{"compound": "Al(CH3)3 adsorbed on the mixed aluminum/cobalt-terminated (110) face of CoAl already covered with 6.6 CH3 species per square nanometer", "system": "0.91 nm² cell", "method": "rev-vdW-DF2", "longest Al–C bond in the adsorbed species [Å]": 1.98}